Within HSE06, trigonal C$_{6}$FeN$_{6}$Sn$_{2}$ (space group P$\bar{3}$) is found to have a calculated band gap of 4.73 eV.
tetragonal CuMg$_{2}$Ru (space group P4/mmm) (+1% equibiaxial strain in (110)) was studied in HISS, where its calculated band gap equals 0.00 eV.
Within HSE06+D3, cubic Xe (space group Im$\bar{3}$m) (shear strain of +2.4% between the [001] and [110] directions) is found to have a calculated band gap of 7.35 eV. Measurements on Xe (solid) find a band gap of 9.3 eV (solid, at zero pressure).
RuAg2Cu3 (space group P3m1) (+2.4% biaxial strain in the (0001) plane, other dimensions held) was studied in PBEsol, where its calculated band gap equals 0.00 eV.
Within HSE06@PBE, rhombohedral Ca$_{4}$PdS$_{6}$ (space group R$\bar{3}$c) is found to have a calculated band gap of 1.31 eV.
orthorhombic CsKSb$_{3}$ (space group Fmmm) was studied in PBEsol, where its calculated band gap equals 0.00 eV.
trigonal Nb$_{2}$S$_{3}$Se$_{3}$V (space group P3m1) was studied in r2SCAN+SOC, where its calculated band gap equals 0.00 eV.
orthorhombic Cs$_{2}$PbTe$_{2}$ (space group Ibam) (-2.4% equibiaxial strain in (001)) was studied in B1WC, where its calculated band gap equals 2.32 eV.
monoclinic Al$_{5}$NbRh$_{2}$ (space group Cm) was studied in PBEsol, where its calculated band gap equals 0.00 eV.
cubic F$_{6}$MgRb$_{2}$Zn (space group Fm$\bar{3}$m) was studied in HSE06, where its calculated band gap equals 8.09 eV.
triclinic C$_{6}$H$_{11}$NSe$_{5}$ (space group P1) was studied in HSE06+D3, where its calculated band gap equals 2.44 eV.
Within SCAN, tetragonal Hf$_{2}$N$_{5}$Ru$_{3}$ (space group I4/mmm) is found to have a calculated band gap of 0.00 eV.
Within HSE03, monoclinic Al$_{3}$CuPt$_{4}$ (space group P2/m) is found to have a calculated band gap of 0.00 eV.
hexagonal NbSe$_{8}$Ti$_{3}$ (space group P$\bar{6}$m2) was studied in HSE06+D3(BJ), where its calculated band gap equals 0.00 eV.
A two-dimensional structure of SeSnTe (in-plane strain: +1%, biaxial) was studied in rev-vdW-DF2, where its calculated band gap equals 0.00 eV.
Within evGW0@r2SCAN, triclinic Al$_{4}$As$_{3}$B$_{2}$N$_{2}$P (space group P1) is found to have a calculated band gap of 1.06 eV.